Task: estimate the DFT-r2SCAN result for CdAl2SeTe3 in P1, #1.
Answer: ε(0) 9.4

Task: estimate the DFT-PBEsol result for ordered Pt3Si0.5Ge1.5 in C2/m, #12 (ε_[100] = -0.8%, uniaxial) (remark: without LO-TO splitting).
Answer: maximum zone-center phonon frequency (no LO-TO splitting) 267 1/cm

Task: estimate the DFT-PBEsol result for defect chalcopyrite zinc aluminum telluride (at the lattice parameters of CdAl2Te4).
Answer: ⟨d_NN⟩ 2.660 Å and average of the 4 shortest interatomic distances from the Zn site 2.685 Å

Task: estimate the HSE06+D3(BJ) result for HfZrPtS6 in P3m1, #156 ((0001) plane strained biaxially by +1.5%) (remark: without LO-TO splitting).
Answer: maximum zone-center phonon frequency (no LO-TO splitting) 365 1/cm

Q: What does DFT-PBEsol give for ScCoSi in P4/nmm, #129?
A: The incompressibility is 130 GPa.

Task: estimate the LAK result for Sr2TiSnO6 in I4/m, #87 (remark: doubtful: it includes the strain energy of another functional's geometry).
Answer: formation energy -3.02 eV atom⁻¹

Q: What does DFT-PBEsol give for GeSi5C5Sn in P3m1 (-0.8% biaxial strain in the (0001) plane)?
A: The lowest optical phonon frequency at Γ (imaginary shown as negative) is 61.60 1/cm.

Task: estimate the DFT-PBEsol result for CaZn2P2 in P-3m1, #164 ((0001) plane strained biaxially by -3%).
Answer: strain energy E_s 21.23 meV per atom and mean biaxial stress (tension positive) -6.282 GPa

Q: What does DFT-HSE06 give for AuCuHgSiS4 in I-4?
A: The formation energy is -0.39 eV atom⁻¹.

Q: What does DFT-r2SCAN give for YIrCoSi2 in I-4m2, #119 (at the lattice parameters of CaIrCoSi2)?
A: The density of states within about 0.2 eV of the Fermi energy is 0.362 states/eV per atom, the orientationally averaged unscreened plasma frequency is 4.166 eV, the Drude plasma frequency for light polarized in the basal plane is 3.550 eV, the Drude plasma frequency for light polarized along c is 5.184 eV, the direction-averaged ρλ is 16.83 10⁻¹⁶ Ω m² and the basal-plane ρλ is 20.98 10⁻¹⁶ Ω m².

Q: What does HISS give for Cu2AlBS4 in I-4, #82?
A: The lowest optical phonon frequency at Γ (imaginary shown as negative) is 90.89 1/cm.

Task: estimate the HSE06+BSE result for BaAl2O4 in P6322 (+1.5% uniaxial strain along [0001]).
Answer: n at 589 nm including e–h interaction 1.792
In the lab, unstrained BaAl2O4 (P63) shows a refractive index of 1.683 (at 589 nm).